Within HSE, tetragonal silicon ditelluride (I-42d) is found to have a computed smallest direct band-gap energy E_g,dir of 2.31 eV.

tetragonal lithium beryllium vanadium oxide LiBeVO4 (I-4) was studied in r2SCAN+U, where its computed smallest direct band-gap energy E_g,dir equals 4.13 eV.

orthorhombic magnesium gallium oxide (Imma) was studied in HSE, where its computed smallest direct band-gap energy E_g,dir equals 4.60 eV, its computed SOC-corrected band gap equals 4.60 eV, its volumetric mass density equals 5.30 g cm⁻³ and its decomposition energy ΔE_d (compound minus competing phases) equals 7 meV/atom. In the lab, MgGa2O4 (spinel, Fd-3m) shows a density of 5.298 g/cm³ (X-ray density).

LiMgOF (P4/nmm) was studied in HSE, where its computed smallest direct band-gap energy E_g,dir equals 7.15 eV.

Within HSE, tetragonal CuAl2SbTe2 (I-4m2) is found to have a computed smallest direct band-gap energy E_g,dir of 1.48 eV and a computed SOC-corrected band gap of 1.27 eV.

Zn3MoN4 (Pmn21) was studied in r2SCANh, where its computed smallest direct band-gap energy E_g,dir equals 3.49 eV, its computed SOC-corrected band gap equals 3.21 eV, its volumetric mass density equals 5.99 g cm⁻³ and its decomposition energy ΔE_d (compound minus competing phases) equals -127 meV/atom.

Within HSE, trigonal CsLa3Hf4Sb2Te2O24 (P-3) is found to have a computed smallest direct band-gap energy E_g,dir of 4.95 eV.

monoclinic yttrium scandium oxide Y7ScO12 (C2/c) was studied in HSE, where its computed smallest direct band-gap energy E_g,dir equals 5.54 eV.

Within HSE, rhombohedral magnesium zinc oxide Mg3ZnO4 (R-3m) is found to have a computed smallest direct band-gap energy E_g,dir of 5.23 eV, a volumetric mass density of 4.47 g cm⁻³ and a decomposition energy ΔE_d (compound minus competing phases) of 33 meV/atom.

CaSn2Te3 (Immm) was studied in HSE, where its computed smallest direct band-gap energy E_g,dir equals 1.02 eV and its computed SOC-corrected band gap equals 0.80 eV.

MgV2F12 (P31c) was studied in r2SCAN+U+rVV10, where its computed smallest direct band-gap energy E_g,dir equals 3.66 eV.

monoclinic Cd4(OH)S3Cl (P2_1/m) was studied in HSE, where its computed smallest direct band-gap energy E_g,dir equals 2.42 eV and its computed SOC-corrected band gap equals 2.41 eV.